Calculated properties

We ran PET-OMAD-S (machine-learned potential) on MgHg$_{2}$O$_{3}$ [P3m1, No. 156] (remark: without LO-TO splitting) and found that its ω$_{max}$(Γ) is 579 cm⁻¹.